First-principles data

Formula  Space group  Case  Method  Result
InAl3As4  P-43m, No. 215  boron at the arsenic position (B_As), ordered phase of the alloy  DFT (r2SCAN)  Bader charge of the B atom (defect charge -1) -2.26 e; Bader charge of the B atom (defect charge -2) -2.44 e
Ga3AlP4  P-43m  interstitial B, an ordered alloy  DFT (r2SCAN)  Bader charge of the B atom (defect charge +3) 0.37 e; Bader charge of the B atom (defect charge +1) 0.14 e; Bader charge of the B atom (defect charge 0) 0.28 e; Bader charge of the B atom (defect charge -1) -0.23 e
clean (2×2)-reconstructed GaAs(111)A surface  -  neutral B atom on Ga's site, 1.66 nm² supercell  r2SCAN+rVV10  Bader charge of the B atom (in the top atomic layer) 0.09 e; Bader charge of the B atom (in the third atomic layer) 0.24 e; Bader charge of the B atom (in the fifth atomic layer) 0.25 e
GeAsSe  Pnna, No. 52  boron in an interstitial position (B_i)  r2SCAN+rVV10  Bader charge of the B atom (defect charge 0) -0.17 e; Bader charge of the B atom (defect charge -1) -0.18 e; Bader charge of the B atom (defect charge -2) -0.17 e; Bader charge of the B atom (defect charge -3) -0.17 e